{"compound": "NbAs₂ (100)", "space_group": "C2/m", "system": "8.1 Å thin film", "method": "PET-MAD-S 1.6 (machine-learned potential)", "E_surf [J/m2]": 1.5}
{"compound": "Fe₂B", "space_group": "I4/mcm", "method": "PBEsol", "unit cell dimension a [Å]": 4.983, "c [Å]": 4.156, "measured": "a = 5.109, c = 4.25 Å (CuAl2 type)"}
{"compound": "SiGe", "space_group": "P6₃mc", "system": "neutral Vac_Ge defect (site 2 of 2), supercell of 32 atoms", "method": "MS2", "computed HOMO-LUMO gap [eV]": 0.000}
{"compound": "Mo₃Se₂S₄", "system": "freestanding sheet", "method": "PET-MAD-S 1.6 (machine-learned potential)", "ΔEf [eV atom⁻¹]": -0.9}
{"compound": "MgZnSn2O6", "space_group": "R3", "method": "SevenNet-0 (machine-learned potential)", "cell volume per atom [Å3/atom]": 12}
{"compound": "orthorhombic PtSi (010)", "system": "7.3 Å thin film", "method": "PW91", "density of states within about 0.2 eV of the Fermi energy [states/eV per atom]": 0.385}
{"compound": "V₂ZnO₆", "space_group": "C2", "system": "neutral Zn_V defect, supercell of 36 atoms", "method": "PBE", "remark": "doubtful", "total spin moment per cell [Bohr magnetons]": 1}
{"compound": "Ta₂O₅ (010)", "space_group": "Cmmm", "system": "6.5 Å thin film", "method": "vdW-DF", "IP [eV]": 5.6}